Computed values

Compound	Space group	Case	Method	Remark	Result
uncovered (110) surface of GeO2 in the rutile structure	-	reaction Ge* + Hhfac(g) → Ge(hfac)* + H* (on O) at a top Ge atom (originally bonded to 5 O), 1.43 nm² surface cell	rev-vdW-DF2//r2SCAN+rVV10	not checked against measurements; sensitive to the slab's thickness	ΔE_rxn for the ligand-uptake step -1.90 eV
gallium zinc oxide (amorphous, 1 Ga per 5 Zn)	-	O atom (bonded to 4 Zn; 3.06 Å from the defect) at an O vacancy holding two H (charge +2; as one H on metal and a hydroxyl; the missing O was bonded to 4 Zn; nearest metals Zn at 1.9 Å, Zn at 1.9 Å, Zn at 2.3 Å, Zn at 2.9 Å and Zn at 3.1 Å)	r2SCAN	such values missed their lab check; a learned potential made the glass	¹⁷O C_Q -2.62 MHz; quadrupolar asymmetry 0.55
monoclinic hafnium oxide	No. 14	complex formed by an O vacancy and Ba substituting for Hf, charge +1, spin 1/2, on the O site with 3 Hf at a mean 2.08 Å, about C1 symmetry, nucleus: Hf with 7 O at 2.05 to 2.26 Å, 2.25 Å from the atom with the most spin	PBEsol on HSE06 geometries	this charge is never the stable one; the isotropic part lacks core polarization	isotropic hyperfine coupling constant of ¹⁷⁷Hf -9.22 MHz; ¹⁷⁷Hf dipolar HFC A_dip (A∥ = A_iso + 2A_dip) 0.27 MHz
rock salt GaN with Zn on 25% of the cation sites and W on 8.33% of the cation sites	-	stress-free, one quasi-random Ga32Zn12W4N48 cell	LDA	the same calculation in r2SCAN+rVV10 missed its lab check	energy relative to the wurtzite phase 601.4 meV per formula unit
Mg-doped antipolar orthorhombic Pbca ZrO2 with 6.25% Mg on the cation sites and 3.12% charge-compensating O vacancies on the O sites	-	Zr30Mg2O62 SQS supercell, one configuration, matched to the polar phase's (111) plane at +2% biaxial strain, own lowest-energy orientation	PBEsol	not checked against measurements	total energy minus that of the monoclinic film 15.9 meV per formula unit
a-SiO2 (4.1 OH/nm²)	-	band of the Mo-Cl stretch of Cl bonded to Mo (one mode per cell) at the reacting site after the step O-H* + O-MoCl4* → (O)2MoCl3* + HCl (earlier: MoCl5 binds at O-H and loses Cl as HCl), cell area 1.5 nm²	r2SCAN+rVV10	one small patch, and a learned potential made the glass; the product may have lower forms	⟨d⟩ of the stretching bonds 2.262 Å; axial component of the bond's Cartesian interatomic force constant 14.4 eV/Å²
anatase TiO2	I41/amd	Co on Ti's site, net spin 3 μB at charge +2 and 2 μB at charge +1, in a metastable form at charge +2	HISS	the same atoms are lower as another defect; the host itself traps this carrier about as well; this method missed its lab check	(+/2+) level relative to the valence band maximum 1.09 eV; (+/2+) level's depth below the conduction band minimum 3.38 eV
gas-phase metathesis of Pt(CH2CHCH2)2 with SiH3N(CH3)2 yielding Pt(CH2CHCH2)(N(CH3)2) and SiH3CH2CHCH2	-	-	PW6B95-D3(BJ)//ωB97X-D3(BJ)	not checked against measurements	singlet TS enthalpy at 298 K with respect to the isolated reactants (step 2 of 2) 88.1 kJ mol⁻¹
aqueous [Ru(C10H12N2O8)(H2O)]²⁻	-	octahedral, singlet, ligand bound by 2 amine N and 3 carboxyl O; ligand, in any protonation state: ethylenediaminetetraacetate	ωB97M-V/SMD//B3LYP-D4 with 12 explicit outer waters	-	Σq_IAO(outer H2O) -0.59 e
Mo3Al	Pm-3n	free-standing 0.74 nm diameter [111] nanowire, 24 atoms per repeat, as Al6Mo18, 300 K, current along the wire	r2SCAN	not checked against measurements; magnetic here, unlike the bulk, perhaps spuriously; functionals differ widely on its moments; another spin state competes; another spin state is nearly tied, and may conduct very differently	ballistic conductance 2.59 G₀; area-normalized ballistic conductance 0.472 ×10¹⁵ S/m²; ratio of ballistic conductance per cross-sectional area to that of the bulk 0.922; (σ/τ)/(σ/τ)_bulk at equal constant τ 0.687; proportion of the ballistic conductance G_bal in the spin channel with the higher transmission 50 %
a-InGaZnO (In:Ga:Zn = 1:2:1)	-	O atom (bonded to 1 Ga and 2 Zn at 1.84 to 1.96 Å), pristine, quenched model 8	LAK on r2SCAN geometries	such values missed their lab check; a learned potential made the glass	¹⁷O C_Q 4.42 MHz
W(110) (clean surface)	-	ordered monolayer of the carboxylic acid C7H5F9O2 (R-COOH → RCOO* + ½ H2, R = 1H,1H,2H,2H-perfluorohexyl)	BEEF-vdW on rev-vdW-DF2 geometries	not checked against measurements; a small difference, which magnifies errors; at one density or more, a carboxylate has bent over, and binds through its carbon too	ΔE_rxn per additional molecule for a coverage change from 2.36 to 2.83 nm⁻² (exothermic if negative) -1.0 eV; ΔE_rxn per additional molecule for a coverage change from 2.83 to 3.54 nm⁻² (exothermic if negative) -2.4 eV
Al(111) (clean surface)	-	ordered monolayer of the carboxylic acid C7HF5O2 (R-COOH → RCOO* + ½ H2, R = pentafluorophenyl), 4.15 molecules/nm², 2 per cell	r2SCAN+rVV10 on rev-vdW-DF2 geometries	not checked against measurements; a thicker slab binds a little more weakly	ΔE_rxn per molecule (vs uncoated surface + gas, negative if favourable) -2.40 eV
w-aluminum nitride	-	complex formed by Ge substituting for Al and Ge substituting for Al, charge +1, spin 1/2, about Cs symmetry, nucleus: N with 3 Al at 1.90 to 1.91 Å and 1 Ge at 1.94 Å, 1.94 Å from the atom with the most spin, mean of 2 alike	DD-PBE0 on HSE06 geometries	this charge is never the stable one	¹⁴N Fermi contact hyperfine constant 36.7 MHz; nitrogen-14 anisotropic hyperfine parameter (A∥ − a)/2 2.98 MHz; CQ(¹⁴N) 1.69 MHz; ∫(ρ↑ − ρ↓) dV over the atom's Voronoi cell 0.067 electrons
gas-phase ligand exchange between Al(CH3)2Cl and SiH2I2 to form Al(CH3)ClI and SiH2ICH3	-	-	transition-state theory with Eckart tunneling on PW6B95-D3(BJ)//ωB97X-D3(BJ)	not checked against measurements	log₁₀ of the second-order rate constant (cm³ molecule⁻¹ s⁻¹) in the infinite-pressure limit at 100 °C -25.8; log₁₀ of the second-order rate constant (cm³ molecule⁻¹ s⁻¹) in the infinite-pressure limit at 200 °C -23.7; log₁₀ of the second-order rate constant (cm³ molecule⁻¹ s⁻¹) in the infinite-pressure limit at 300 °C -22.2; log₁₀ of the second-order rate constant (cm³ molecule⁻¹ s⁻¹) in the infinite-pressure limit at 400 °C -21.2
glassy Ga2O3	-	Ga atom (neighbours O at 1.83, 1.92 and 1.96 Å; H at 1.51 Å; nearest metal Ga at 2.85 Å; 1.51 Å from the defect) at interstitial H (charge -1; as H on metal; nearest metals Ga at 1.5 Å, Ga at 2.4 Å, Ga at 3.1 Å, Ga at 3.2 Å and Ga at 3.3 Å)	r2SCAN ΔSCF	not checked against measurements; a learned potential made the glass; usually not the lowest form at this charge; without the cell's charged background, about 0.2 eV higher per unit of positive charge	ΔBE(Ga 2p) relative to the Ga mean in the defect-free film -0.55 eV
Pd/Au(100), single adatom at a close-packed step	-	-	transition-state theory on PBEsol with r2SCAN+rVV10's prefactor	the same calculation in r2SCAN+rVV10 missed its lab check on barriers	hopping rate per path along the step edge, at its foot, at 25 °C 1300 s⁻¹; hopping rate per path along the step edge, at its foot, at 100 °C 100000 s⁻¹; hopping rate per path along the step edge, at its foot, at 250 °C 1.5e+07 s⁻¹; hopping rate per path along the step edge, at its foot, at 400 °C 2.4e+08 s⁻¹
F on O's site in amorphous In-Zn oxide (In:Zn = 2:1)	-	mean over sites	HSE06 (relaxed in HSE06)	a learned potential made the glass; not checked against measurements; a lower hop is often missed; one hop doesn't show how mobile it is; the sites that gave a value needn't be typical	lowest F hopping barrier, q = +1 1.26 eV
gallium zinc oxide (amorphous, 5 Ga per 1 Zn)	-	O atom (bonded to 3 Ga and 1 Zn at 1.83 to 2.13 Å), pristine, quenched model 6	r2SCAN with semicore states	such values missed their lab check; a learned potential made the glass	¹⁷O C_Q -2.24 MHz
bixbyite In2O3	Ia-3	Zr on In's site next to interstitial O, charge 0, spin 1/2, on the In site with 6 O at a mean 2.19 Å, about C1 symmetry, nucleus: In with 6 O at 2.13 to 2.27 Å, 3.11 Å from the atom with the most spin	HSE06	this charge is never the stable one; the isotropic part lacks core polarization	principal ¹¹⁵In hyperfine coupling constant of smallest magnitude -44.9 MHz; ¹¹⁵In A-tensor principal component (middle in magnitude) -45.4 MHz; largest-magnitude principal value of the ¹¹⁵In hyperfine tensor -49.0 MHz
cubic titanium carbide	No. 225	I bound to the Ti vacancy, I neighboring 6 C, incl. Ti vacancy formation, μ_I from I2(g), μ_Ti from pure Ti	RPBE on rescaled r2SCAN geometries	not checked against measurements	solution energy E_sol excluding zero-point energy 9.90 eV; solution energy E_sol with r²SCAN ZPE 9.92 eV
amorphous Si:H at 10 at.% H concentration (cell composition H12Si108)	-	reaction Si-H + HBr → Si-Br + H2 of one molecule with one Si-H bond, representative 1.5 Å Si–H bond, attacked Si with 2 H + 2 Si neighbours, leaving H with 1 Si	r2SCAN on r2SCAN+rVV10 geometries	the same calculation in r2SCAN+rVV10 missed its lab check on reaction energies; a learned potential made the glass; some cells of the glass have a lower form; the molecule splits at another bond first	reaction energy (relative to the gas-phase molecule and pristine glass, by-product in the gas phase, negative if exothermic) -0.05 eV
borosilicate glass with four B to 15 Si (modelled as Si30B8O72)	-	reaction Si-O + HCl → Si-Cl + H-O of one molecule with one Si-O bond, at one 1.62 Å bond picked for a low transition state, with the attacked Si bonded to 4 O, and the leaving O to 1 B and 1 Si at an angle of 136° to the bond	transition-state theory on r2SCAN+rVV10	not checked against measurements; the glass is a bond-switching model; rough, as the saddle's unstable mode wasn't resolved; no tunnelling or back reaction	log10 of the attempt frequency in s⁻¹ at 25 °C, including the zero-point energy factor 10.4; common logarithm of the rate constant in s⁻¹ at T = 400 °C, given a molecule neighboring the bond 2.9; decadic logarithm of the rate in s⁻¹, normalised per bond, with the dissolved molecules in equilibrium with 1 bar of gas at 400 °C -1.5; log10 of the attempt frequency in s⁻¹ at 400 °C, including the zero-point energy factor 11.0; common logarithm of the rate constant in s⁻¹ at T = 900 °C, given a molecule neighboring the bond 6.5; decadic logarithm of the rate in s⁻¹, normalised per bond, with the dissolved molecules in equilibrium with 1 bar of gas at 900 °C 1.4
bulk diffusion of Ti in Ru	-	-	RPBE+D4	the same calculation in r2SCAN missed its lab check	Ti–V pair migration energy (Ru sites) 2.24 eV